Calculations on Mn2MoSe4 in P1 with r2SCAN yield a Mn 3d PDOS per atom integrated over occupied states of 5.5, a Mn 3d-band center vs. EF (occupied states) of -3.21 eV, a Mo 4d PDOS per atom integrated over occupied states of 5.2, a Mo 4d-band center vs. EF (occupied states) of -2.81 eV, a Se 4p PDOS per atom integrated over occupied states of 4.5 and a Se 4p-band center vs. EF (occupied states) of -3.48 eV.

Calculations on C12H11IN2S in Cc with r2SCAN+rVV10 yield a C 2p PDOS per atom integrated over occupied states of 2.8, a normalized first moment of the occupied C 2p projected density of states about the VBM of -5.45 eV, a H 1s PDOS per atom integrated over occupied states of 0.7, a normalized first moment of the occupied H 1s projected density of states about the VBM of -6.44 eV, a N 2p PDOS per atom integrated over occupied states of 3.0 and a normalized first moment of the occupied N 2p projected density of states about the VBM of -7.09 eV.

Calculations on rhombohedral Au3SnBi3 in R-3 with r2SCAN+rVV10 yield an Au 5d PDOS per atom integrated over occupied states of 9.6, an Au 5d-band center vs. EF (occupied states) of -5.00 eV, a Sn 5s PDOS per atom integrated over occupied states of 1.8, a Sn 5s-band center vs. EF (occupied states) of -7.07 eV, a Sn 5p PDOS per atom integrated over occupied states of 2.6 and a Sn 5p-band center vs. EF (occupied states) of -3.59 eV.

Calculations on monoclinic TbMoO4F in P21/c with r2SCAN yield a Tb 5d PDOS per atom integrated over occupied states of 1.1, a normalized first moment of the occupied Tb 5d projected density of states about the VBM of -2.93 eV, a Mo 4d PDOS per atom integrated over occupied states of 3.4, a normalized first moment of the occupied Mo 4d projected density of states about the VBM of -3.62 eV, an O 2p PDOS per atom integrated over occupied states of 4.7 and a normalized first moment of the occupied O 2p projected density of states about the VBM of -1.89 eV.